compound; space group; method; remark; second-order elastic constant C11 [GPa]; second-order elastic constant C12 [GPa]; second-order elastic constant C13 [GPa]; second-order elastic constant C22 [GPa]; second-order elastic constant C23 [GPa]; second-order elastic constant C33 [GPa]
Bi3Se4; C2/m; r²SCAN+rVV10; -; 50.5; 34.0; 33.7; 60.1; 36.8; 53.1
In2SnSbTe4; P2/m; r²SCAN+rVV10; -; 73.0; 26.4; 36.3; 72.9; 37.2; 62.1
La2Mg4PdAg; Amm2; r2SCAN; -; 70.2; 46.5; 28.6; 71.3; 42.1; 92.3
AgHgBr3; Cmc21; r²SCAN+rVV10; elastically unstable; 29.6; 18.3; 20.9; 22.1; 11.1; 36.4
Sr3Pd2P4; C2/m; r2SCAN; -; 122; 43.9; 51.7; 143; 49.0; 138
BaCuO4; P-1; r2SCAN; -; 66.8; 48.4; 29.8; 104; 41.4; 63.8
CaSO3; P2_1/c; r2SCAN; -; 84.0; 40.0; 43.2; 169; 43.7; 161
Ta2S; Pbcm; r2SCAN; -; 352; 105; 80.0; 262; 103; 252